First-principles data

orthorhombic CoNiSi2 [#31] | SevenNet-l3i5 (machine-learned potential) (remark: doubtful: it relaxed to a cell whose proportions differ from the given one's by over 8%) | volume 11.9 Å³/atom
Ga4Al3As7 [R3m], R3m order with 29% unlike pairs | LAK (remark: doubtful: it includes the strain energy of another functional's geometry) | energy relative to the R3m order with 14% unlike pairs 0.443 meV/atom
HgSiNP [P3m1] | DFT (PBE) | volume 17.7 Å³/atom
Br2GeLa2, 2D sheet, biaxial in-plane strain ε = +2.4% | PET-MAD-S 1.6 (machine-learned potential) | energy relative to the unstrained cell 8.051 meV/atom | mean in-plane stress, positive in tension 1.523 N/m